First-principles data

[HSE06] Bi3Te4 in Cmmm, #65: volume = 36 Å³/atom
[PET-OMat-S (machine-learned potential)] PdCo4Hf5 in P4/mmm, #123: formation energy = -0.4 eV/atom
[r2SCAN+SOC] InCd3Ir2Sr4 in Cm, #8: density of states within about 0.4 eV of the Fermi level = 0.575 states/eV per atom
[r2SCAN] RbGeF2Cl in P2_1/m, #11: volume = 24 Å³/atom
[HLE16] V4MgS8 in F-43m, #216, (001)-oriented surface, film thickness 9.7 Å: net magnetic moment = 0.5 μB/atom
[HSE06] BaTeSe2 in C2/c, #15, (001)-oriented surface, film thickness 3.6 Å (remark: doubtful: it includes the strain energy of another functional's geometry): surface energy = 0.2 J/m2
[r2SCAN] LaOH in F-43m, neutral Li interstitial, 24-atom cell: largest spin moment on one atom = 0.087 μB
[r2SCAN] Mo3CsS3 in P6_3/m, #176, (10-10)-oriented surface, film thickness 8.0 Å: mean distance to the nearest neighbour = 2.628 Å, distance between the film's outermost nuclei = 5.308 Å, shortest distance between two atoms = 2.485 Å
[r2SCAN] Cs2TlH3F6 in C2/m: volume = 22 Å³/atom
[HSE06] AlCo3Si5 in P-1, #2: density of states within about 0.4 eV of the Fermi level = 0.337 states/eV per atom
[MACE-MPA-0 (machine-learned potential)] Ru4TiGe3 in I4/mmm, #139: formation energy = -0.5 eV/atom
[MS2] bismuth orthoniobate (BiNbO4) in Cmc2_1, #36, (110)-oriented surface, film thickness 11.3 Å: ionization energy = 6.5 eV